Q: What does HSE06+D3 give for As7PS12 (space group #6)?
A: The theoretical band gap is 1.72 eV.

Q: What does LDA give for the Pt-Pd-Ni compound Pt4PdNi5 (space group #123)?
A: The theoretical band gap is 0.00 eV.

Q: What does r2SCAN give for the Ti-Co-Al compound Ti2CoAl5 (space group #123) (at 1.5 GPa) (remark: doubtful)?
A: The mean atomic volume is 14.6 Å³ per atom.

Q: What does HSE06 give for the Ta-Cu-Al compound TaCu2Al (space group #194)?
A: The theoretical band gap is 0.00 eV.

Q: What does optB86b-vdW give for CdZrSi2O7 (space group #5)?
A: The energy at which optical absorption first reaches 10 per micrometre is 4.812 eV, the reflectivity R(λ = 589 nm) is 10.29 %, the index of refraction n for 589 nm light is 1.944, the extinction coefficient at 589 nm is 0.000, the index of refraction n for 193 nm light is 1.907 and the extinction coefficient at 193 nm is 0.662.

Q: What does GLLB-SC give for Ne (space group #225) (remark: doubtful: the result may owe much to the strain of another method's geometry)?
A: The orientationally averaged effective hole mass (harmonic average) is 7.912 m0.

Task: estimate the PET-OMAD-S (machine-learned potential) result for RbRhS2 (space group R3m) (remark: without LO-TO splitting).
Answer: highest-frequency Γ mode without LO–TO splitting 324 cm^-1

Task: estimate the PET-OMAD-S+D3(BJ) (machine-learned potential) result for Ca2PbCl6 (space group P-31m) (-0.75% biaxial strain in the (0001) plane).
Answer: energy relative to the unstrained structure 0.436 meV/atom and ⟨σ∥⟩ (tension positive) -0.345 GPa